DFT results

When vanadium disulfide (P6_3/mmc, No. 194) (lattice fixed to that of NbS2) is calculated with mBEEF, the density of electronic states g(E) within roughly 0.4 eV on either side of the Fermi level is 0.378 states/eV per atom, the spin polarization P close to the Fermi level is 89.53 % and the maximum site-projected spin moment is 1.312 μB.